Simulation summary

Ni3Sn (R-3m) by DFT-r2SCAN (remark: doubtful: it includes the strain energy of another functional's geometry) -> ΔE_f 0.42 eV per atom [measured: Ni3Sn (LT, P63/mmc): formation enthalpy = -93.8 kJ/mol (298 K)]
IrCu (P-1) by BLYP (remark: doubtful: it includes the strain energy of another functional's geometry) -> ΔE_f 0.41 eV per atom
paraelectric lithium tantalate by DFT-PBE (remark: doubtful: it includes the strain energy of another functional's geometry) -> ΔE_f -2.67 eV per atom [measured: LiTaO3 (hexagonal, R3c): formation enthalpy = -1419.2 kJ/mol (298 K)]
zinc blende gallium arsenide by PET-MAD-S 1.6 (machine-learned potential) -> ΔE_f -0.44 eV per atom [measured: formation enthalpy = -17 kcal/mol (298 K)]
ZnP3 (R-3m) by PET-OMat-S (machine-learned potential) -> ΔE_f 0.03 eV per atom
Cs2TlMnCl6 (Fm-3m) by vdW-DF-C09 -> ΔE_f -1.87 eV per atom
Al3B5C (Amm2) by DFT-PBE -> ΔE_f 0.12 eV per atom
scheelite-type NaO4I (I41/a) by MS2 (remark: doubtful: it includes the strain energy of another functional's geometry) -> ΔE_f -0.55 eV per atom [measured: formation enthalpy = -429 kJ/mol (298 K)]
Ge2BiSb3Se8 (C222) by DFT-PBE -> ΔE_f -0.17 eV per atom
LiFeP (P4/nmm) by DFT-r2SCAN -> ΔE_f -0.56 eV per atom
AuGa3 (Amm2) by r2SCAN+SOC (remark: doubtful: it includes the strain energy of another functional's geometry) -> ΔE_f 0.00 eV per atom
BAs (Fm-3m) by DFT-PBE -> ΔE_f 0.87 eV per atom